According to HSEsol, Al4In2PAs5 (Pm) (remark: doubtful: it includes the strain energy of another functional's geometry) has a mixing enthalpy with respect to Pm In₆PAs₅ and Pm Al₆PAs₅ of 10.64 meV/atom.
At the SCAN level, AlIn5PAs5 (Pm) (remark: doubtful: it includes the strain energy of another functional's geometry) shows a mixing enthalpy with respect to Pm In₆PAs₅ and Pm Al₆PAs₅ of 11.68 meV/atom.